Simulation summary

PdAl (P2₁3), sheared by +1.5% between the [110] and [001] axes / MACE-MPA-0 (machine-learned potential) / strain energy 0.631 meV/atom / shearing stress 0.921 GPa
Ti4MoWC4 (Pm), -1.5% biaxial strain in the (001) plane / PET-MAD-S 1.6 (machine-learned potential) / strain energy 6.897 meV/atom / avg. in-plane stress (+ = tension) -6.475 GPa
Hg₂SeTe (P3m1), uniaxially strained by +1.5% along [11̄00] / rev-vdW-DF2 / strain energy 0.503 meV/atom / axial stress under uniaxial loading (tensile positive) 0.390 GPa
orthorhombic LaYO3 (Pnma), +2.4% biaxial strain in the (001) plane / PET-OMAD-S (machine-learned potential) / strain energy 10.59 meV/atom / avg. in-plane stress (+ = tension) 4.580 GPa
Sn₆STe₅ (P3̄m1), (101̄0)-plane biaxial strain: -4.5%, cell clamped out of plane / HSE06 / strain energy 46.67 meV/atom / avg. in-plane stress (+ = tension) -6.152 GPa
Zn₈SeTe₇ (P3m1), (101̄0)-plane biaxial strain: -3%, cell clamped out of plane / PBEsol / strain energy 20.02 meV/atom / avg. in-plane stress (+ = tension) -4.191 GPa
Sn₂GeSi (P4̄m2), -1.5% (001) biaxial strain / PBEsol / strain energy 4.006 meV/atom / avg. in-plane stress (+ = tension) -1.490 GPa
HfSiO4 (I41/amd), +2% biaxial strain in the (001) plane / LDA / strain energy 10.67 meV/atom / avg. in-plane stress (+ = tension) 8.171 GPa
Ca4AsSbO (I4mm), +0.8% biaxial strain in the (100) plane / r²SCAN / strain energy 1.124 meV/atom / avg. in-plane stress (+ = tension) 0.908 GPa
B2 CoGa (Pm3̄m), uniaxially strained by +2% along [001] / LAK / strain energy 1.882 meV/atom / axial stress under uniaxial loading (tensile positive) 2.306 GPa
GeSb₂Te₄ (GST124) (R3m), -2% (0001) biaxial strain / rVV10 / strain energy 5.973 meV/atom / avg. in-plane stress (+ = tension) -1.470 GPa
ZnSnF₆ (zinc hexafluorostannate) (R3̄), -1.5% (0001) biaxial strain / r²SCAN / strain energy 0.546 meV/atom / avg. in-plane stress (+ = tension) -0.464 GPa
Mg3BN3 (P63/mmc), +1% biaxial strain in the (11-20) plane / PET-OMat-S (machine-learned potential) / strain energy 1.374 meV/atom / avg. in-plane stress (+ = tension) 1.749 GPa
LiO (lithium peroxide) (P6̄2m), uniaxially strained by +1% along [11̄00] / PET-OMAD-S (machine-learned potential) / strain energy 0.350 meV/atom / axial stress under uniaxial loading (tensile positive) 1.395 GPa
MgZnO2 (P-6m2), +3% biaxial strain in the (10-10) plane / r²SCAN / strain energy 10.04 meV/atom / avg. in-plane stress (+ = tension) 4.848 GPa
HfSnS4 (P3m1), +4.5% uniaxial strain along [1-100] / r2SCAN+D3(BJ) / strain energy 18.03 meV/atom / axial stress under uniaxial loading (tensile positive) 5.507 GPa
HfRuIrAl (F4̄3m), uniaxially strained by -1% along [111] / r²SCAN / strain energy 1.642 meV/atom / axial stress under uniaxial loading (tensile positive) -3.410 GPa
PdIn₂ (I4/mcm), (100)-plane biaxial strain: +1.6%, cell clamped out of plane / MACE-MPA-0 (machine-learned potential) / strain energy 4.677 meV/atom / avg. in-plane stress (+ = tension) 2.131 GPa
CdGaSbTe (R3m), +1.5% (0001) biaxial strain / r²SCAN / strain energy 3.952 meV/atom / avg. in-plane stress (+ = tension) 1.295 GPa
Al₂AsSb (P3m1), (101̄0)-plane biaxial strain: -3.6%, cell clamped out of plane / PBEsol / strain energy 33.66 meV/atom / avg. in-plane stress (+ = tension) -6.104 GPa
Mg₂Cd₃Te₅ (R3m), -1% (101̄0) biaxial strain / r²SCAN / strain energy 1.270 meV/atom / avg. in-plane stress (+ = tension) -0.592 GPa
GeC (germanium carbide) (R3̄m), -1.5% (101̄0) biaxial strain / PET-OMat-S (machine-learned potential) / strain energy 7.477 meV/atom / avg. in-plane stress (+ = tension) -6.443 GPa
wurtzite gallium(III) nitride, +1% (112̄0) biaxial strain / Tersoff (force field) / strain energy 2.594 meV/atom / avg. in-plane stress (+ = tension) 3.649 GPa
Ga₄TeS₃ (P3m1), -1.5% (0001) biaxial strain / vdW-DF2 / strain energy 3.745 meV/atom / avg. in-plane stress (+ = tension) -1.432 GPa